First-principles data

Crystal, Symmetry, System, Functional, E_surf [J m-2]
Ga3 Ti5 Zn1(10-10) surface, P63/mcm, -, r2SCAN, 1.82
Sr2BiVO6, Cmc21, (130) surface, r2SCAN, 0.55
Ba1 Gd1 O2(01-12) surface, R-3m, -, r2SCAN, 0.55
Te17Se12, P1, (01-1) surface, r²SCAN+rVV10, 0.26
Cu2 P1 S4(301) surface, I-42m, -, r2SCAN, 0.31
NaSCN, Pnma, (100) surface, r2SCAN, 0.16
Ag1 In2 Li1 S4(100) surface, I-4, -, r²SCAN+rVV10, 0.77
Pr5Eu, Cmmm, (001) surface, r2SCAN, 0.78